First-principles data

TASK run on indium aluminum gallium nitride In4AlGaN6 (Pm), uniaxial strain ∥ [100]: +2% finished: theoretical minimum direct band gap = 0.992 eV
DFT (r2SCAN) run on magnesium lead tin sulfide Mg2Pb2SnS5 (R3m) finished: frequency of the lowest Γ-point optical mode (negative values denote imaginary frequencies) = 34.12 cm-1
r2SCAN+D3(BJ) run on GeCl3 (R-3), in the unit cell of SiCl3 (remark: without LO-TO splitting) finished: highest Γ-point phonon frequency = 431 cm-1
LDA+U run on scandium silver chromium oxide ScAgCr2O8 (I-4m2), pressure: 7.5 GPa finished: theoretical E_gap = 0.61 eV
DFT (LDA) run on digallium pentatelluride (I4/m), uniaxial strain ∥ [100]: +1.5% finished: atomic volume = 30.3 A^3/atom
DFT (r2SCAN) run on cubic antiperovskite Sr3SnO, uniaxial strain ∥ [001]: -1.6% finished: theoretical E_gap = 0.00 eV
MS2 run on barium copper germanide BaCuGe2 (R-3m), in the unit cell of BaPdGe2 (remark: doubtful: the average over energy may be far from the value at the Fermi level itself, and can even change the other way) finished: mean density of states in a window of roughly ±0.2 eV centred on EF = 0.509 states/eV per atom
PET-MAD-S 1.6+D3(BJ) (machine-learned potential) run on calcium platinum selenide Ca2PtSe (R-3m) finished: frequency of the lowest Γ-point optical mode (negative values denote imaginary frequencies) = 86.33 cm-1